Computed values

## splitting of surface-bound Si3H8 into adsorbed SiH3SiH2SiH2 and one hydrogen adatom on the silicon-terminated (110) face of Mo3Si precovered with 5.9 iodine atoms per square nanometer, periodic surface cell of 1.35 square nanometres
RPBE//rev-vdW-DF2 results
remark: the barrier may be far too high, as the top wasn't joined to the reactant; getting through the layer probably has a higher barrier; no saddle, as the path falls straight to the products
proposed-path peak energy vs. separately adsorbed products: 0.41 eV
apparent activation energy along the proposed path, relative to the reactant in the gas phase: 1.89 eV